Crystal & Symmetry & System & Theory & Remark & Result \\
\hline
breaking of the Si–N bond by two molecules of aqueous HF in a Si(OH)₃-NHSi(OH)₃ cluster representing silicon nitride & - & associative mechanism, 3 additional explicit waters, preformed etchant complex at 1 mol/L & LC-ωPBE-D3(BJ)/SMD//B3LYP-D4 & this method missed its lab check & G_rel of the reactant complex (RC) at 25 °C, with the infinitely separated reactants set to zero 15.7 kJ mol⁻¹; Gibbs energy change at 25 °C on going from the separated reactants to transition state 1 (Si-F formation accompanied by 2 H transfers) 37.8 kJ mol⁻¹; Gibbs free energy of the intermediate (adduct) relative to the separated reactants at 25 °C -9.4 kJ mol⁻¹; ΔG(isolated reactants → transition state 2) for cleavage of the Si–N bond at 25 °C 7.2 kJ mol⁻¹; Gibbs free energy of the product complex relative to the separated reactants at 25 °C -52.0 kJ mol⁻¹ \\
initially clean Al(100) after adsorption of 9.4 Br atoms per nm² & - & reaction HBr(g) → Br(surface) + 1/2 H2(g), surface unit cell of 1.27 nm² & r²SCAN+rVV10 & this method missed its lab check; a rebuilt layer, which a real surface needn't reach & average ΔE of reaction over the coverage range from zero to the present coverage -1.46 eV \\
4H-SiC & - & Sc_Si–V_Si center, at the h site of Si and the k site of Si, spin moment 3 μB in charge state -2 and 2 μB in charge state -3 & DD-r²SCAN & the same atoms are lower as another defect; the spin is unsure; the pair isn't bound at some charges; from an extrapolated curve; such barriers missed their lab check, and real ones can be far lower & classical electron-capture energy barrier from the crossing of the configuration-coordinate curves, initial charge -2 0.05 eV \\
amorphous indium gallium zinc oxide with an atomic ratio of In:Ga:Zn = 2:3:1 & - & O atom (bonded to 2 In and 1 Ga; 2.97 Å from the defect) at an O vacancy holding two H (charge 0; as two H on metals; the missing O was bonded to 2 In and 2 Ga; nearest metals Ga at 2.2 Å, In at 2.3 Å, In at 2.4 Å, Ga at 2.5 Å and In at 3.4 Å) & HSE06 on r²SCAN geometries & such values missed their lab check; a learned potential made the glass & electric quadrupole coupling constant C_Q of the O-17 nucleus 4.64 MHz \\
cubic Sc2O3 & Ia-3 & interstitial Au & DFT-HSE06 & a lower state may be missing; this method missed its lab check & lowest value of q among the stable charge states -1 e \\
formation of IrH(CO)₂ and GeH₃OC(CH₃)(CHC(CH₃)(O)) from Ir(acac)(CO)₂ and GeH₄ via gas-phase ligand exchange & - & acac: acetylacetonate & ωB97X-D3(BJ) & - & entropy change of the reaction at 298 K and 1 bar 64.8 J/(mol K); ΔZPE of reaction -0.8 kJ mol⁻¹ \\
amorphous indium gallium zinc oxide with an atomic ratio of In:Ga:Zn = 3:1:1 & - & O atom (neighbours In at 2.12 Å (which has 4 O), In at 2.13 Å (4 O), In at 2.28 Å (6 O), In at 2.40 Å (6 O); 2.31 Å from the defect) at an O vacancy (charge +2; the missing O was bonded to 2 In and 2 Zn; nearest metals Zn at 2.1 Å, In at 2.2 Å, In at 2.4 Å, Zn at 3.1 Å and In at 3.8 Å), 1 eV line broadening, absolute energy scale set by the measured peak of ZnO & r²SCAN with a full core hole & such values missed their lab check; a learned potential made the glass & photon energy at which the O K-edge absorption cross section first reaches 0.25 Mb 531.14 eV; intensity-weighted mean energy of the O K-edge absorption (528–548 eV) 537.84 eV; energy position of peak 1 of 3 in the O K-edge X-ray absorption near-edge structure 533.1 eV; hν at the 2nd of 3 O K-edge absorption maxima 536.8 eV; E_peak (O K-edge absorption, peak 3 of 3) 538.5 eV \\
a free-standing (110) film of 6 cation layers cut from rutile (P42/mnm) TiO2 & - & 2×1 cell, bare, doped with 2 Lu for Ti and 1 O vacancy per 38 Å² cell, dopants in the outermost cation layer & r²SCAN+rVV10 & this method missed its lab check & segregation energy per Lu atom from the film center, negative if favored -0.630 eV per Lu \\